Simulation summary

At the HSE06 level, AlAuHfNi [No. 164] (remark: doubtful: it includes the strain energy of another functional's geometry) shows a formation energy per atom of -0.62 eV per atom. At the OFR2 level, CaMg₃Zn [No. 11] (remark: doubtful: it includes the strain energy of another functional's geometry) shows a formation energy per atom of -0.11 eV per atom. According to MACE-MPA-0 (machine-learned potential), Br₂Cs₄O [No. 139] has a formation energy per atom of -1.55 eV per atom. At the r²SCAN level, Rb5Hg19 [I4/m] shows a formation energy per atom of -0.24 eV per atom. According to PBEsol, Ag₂GeSiTe₄ [No. 42] has a formation energy per atom of 0.02 eV per atom. At the r²SCAN level, GeNi₆Se₈Sn [No. 44] shows a formation energy per atom of -0.21 eV per atom. According to r²SCAN, Ag₂In₃ [No. 127] has a formation energy per atom of 0.04 eV per atom. According to HSE06, Nb5W4Al [P4/mmm] (remark: doubtful: it includes the strain energy of another functional's geometry) has a formation energy per atom of -0.10 eV per atom. According to WC, Ni₅Ru₃Si₁₂ [No. 21] (remark: doubtful: it includes the strain energy of another functional's geometry) has a formation energy per atom of -0.31 eV per atom. At the LDA level, a sheet of S₄Se₂TiZr₂ [No. 8] (1-layer-thick film) (remark: doubtful: it includes the strain energy of another functional's geometry) shows a formation energy per atom of -1.40 eV per atom. According to PBEsol, Al₃Co₃Hf₂Ru₃Zr [No. 44] has a formation energy per atom of -0.65 eV per atom. At the MACE-MPA-0 (machine-learned potential) level, AgCo₂Cu [No. 139] shows a formation energy per atom of 0.36 eV per atom.